PBEsol at r2SCAN's lattice run on wurtzite GaN (space group P63mc, No. 186), P-H pair (P_N–H_i), charge -1, Cs symmetry, local vibrational mode: the 2nd highest of 3 finished: harmonic frequency = 1312 cm⁻¹